Calculated properties

When Si–Si bond rupture in aqueous medium with OH⁻ as the etching species (silicon represented by the cluster SiF3–SiH2SiH3) (plus 3 explicit H2O, etchant conc. 1 M, proceeding associatively) is calculated with ωB97M-V/SMD//B3LYP-D4 (remark: this method missed its lab check), the electronic energy of the fourth TS, with 2 H atoms transferred, relative to separated reactants is -80.1 kJ/mol and the electronic energy of the product complex relative to the isolated reactants is -250.8 kJ/mol.
When Si–N bond cleavage by HF together with H3O⁺ in the silicon nitride cluster model Si(NH2)3-NHSiF3 in aqueous solution (explicit solvation by 3 extra waters, 1 molar etchant in preassociated form, associative channel) is calculated with ωB97M-V/SMD//B3LYP-D4 (remark: this method missed its lab check), the electronic energy of the fourth TS, with 4 H atoms transferred, relative to separated reactants is -170.6 kJ/mol.
We ran ωB97M-V/SMD//B3LYP-D4 on the aqueous cleavage of the Si-N bond of SiF3-NHSiH3 (a cluster model of silicon nitride) by HF2⁻ with NH4⁺ (3 further explicit waters, etchant at 1 mol/L, its parts already together, associative path) (remark: this method missed its lab check) and found that its electronic energy of the fourth TS, with 2 H atoms transferred, relative to separated reactants is -107.1 kJ/mol, its electronic energy of the adduct formed as the fourth intermediate, taking the reactants at infinite separation as zero is -128.4 kJ/mol and its electronic energy of the 5th TS (Si-N bond breaks) minus the sum of the electronic energies of the isolated reactants is -87.4 kJ/mol.